DFT results

elementary step Mo(HCl)NCl4* → MoNCl4* + HCl* on the Mo/N termination of β-Mo2N(001) by harmonic transition-state theory on optB88-vdW//rev-vdW-DF2 (remark: the same calculation in rev-vdW-DF2 missed its lab check on barriers; only an estimate, as no saddle converged) -> decadic logarithm of the forward rate coefficient in s⁻¹ at 200 °C 10.5, decadic logarithm of the forward rate coefficient in s⁻¹ at 300 °C 10.9, decadic logarithm of the forward rate coefficient in s⁻¹ at 400 °C 11.3, log10 of the site-normalized backward rate constant in s⁻¹ at unit coverages, 300 °C 7.2
the reaction MoH2Cp2* + H* → MoHCp2* + H2* on Si-terminated tetragonal MoSi2(112) by harmonic transition-state theory on rev-vdW-DF2 (remark: this method missed its lab check on barriers) -> log10 k_fwd (s⁻¹ per site, unit coverages) at 200 °C 3.1, log10 k_fwd (s⁻¹ per site, unit coverages) at 300 °C 4.8, log10 k_fwd (s⁻¹ per site, unit coverages) at 400 °C 5.9, log10 of the site-normalized backward rate constant in s⁻¹ at unit coverages, 300 °C 1.7
reaction Al(hfac)(CH3)* → Al(hfac)* + CH3* on Al-terminated θ-CuAl2(001), hfac: hexafluoroacetylacetonate by harmonic transition-state theory on optB88-vdW//rev-vdW-DF2 (remark: the same calculation in rev-vdW-DF2 missed its lab check on barriers) -> decadic logarithm of the forward rate coefficient in s⁻¹ at 200 °C -5.1, decadic logarithm of the forward rate coefficient in s⁻¹ at 300 °C -2.0, decadic logarithm of the forward rate coefficient in s⁻¹ at 400 °C 0.2, log10 of the site-normalized backward rate constant in s⁻¹ at unit coverages, 300 °C 6.6
reaction SiN(CH3)2* → N(CH3)2* + Si* on Si-terminated ZrSi2(021) (axes c < a < b) by harmonic transition-state theory on RPBE//rev-vdW-DF2 -> decadic logarithm of the forward rate coefficient in s⁻¹ at 200 °C -1.0, decadic logarithm of the forward rate coefficient in s⁻¹ at 300 °C 1.2, decadic logarithm of the forward rate coefficient in s⁻¹ at 400 °C 2.7, log10 of the site-normalized backward rate constant in s⁻¹ at unit coverages, 300 °C 3.1